Simulation summary

Q: What does r2SCAN's bands fitted to HSE06's (with spin-orbit coupling) give for BaCaSn [Pnma] (temperature: 900, bands: hse06, carriers: electrons, doping: 19)?
A: The band gap of the bands used, in HSE06 with spin-orbit coupling is 0.54 eV.

Task: estimate the r2SCAN's bands fitted to HSE06's (with spin-orbit coupling) result for Mg3ZnO4 [Pm-3m].
Answer: band gap of the bands used, in HSE06 with spin-orbit coupling 4.20 eV

Task: estimate the r2SCAN's bands fitted to HSE06's (with spin-orbit coupling) result for RuAsTe [No. 14].
Answer: band gap of the bands used, in HSE06 with spin-orbit coupling 1.62 eV

Q: What does r2SCAN's bands fitted to HSE06's (with spin-orbit coupling) give for In₂MgTe₄ [No. 82]?
A: The band gap of the bands used, in HSE06 with spin-orbit coupling is 1.74 eV.

Task: estimate the r2SCAN's bands fitted to HSE06's (with spin-orbit coupling) result for chalcopyrite MgGeSb₂.
Answer: band gap of the bands used, in HSE06 with spin-orbit coupling 0.87 eV

Task: estimate the r2SCAN's bands fitted to HSE06's (with spin-orbit coupling) result for W₂SbAs₃O₁₂ [No. 6].
Answer: band gap of the bands used, in HSE06 with spin-orbit coupling 3.15 eV

Task: estimate the r2SCAN's bands fitted to HSE06's (with spin-orbit coupling) result for chalcopyrite LiInTe2 [I-42d].
Answer: band gap of the bands used, in HSE06 with spin-orbit coupling 2.02 eV

Task: estimate the r2SCAN's bands fitted to HSE06's (with spin-orbit coupling) result for half-Heusler ZrCoSb [F-43m].
Answer: band gap of the bands used, in HSE06 with spin-orbit coupling 1.55 eV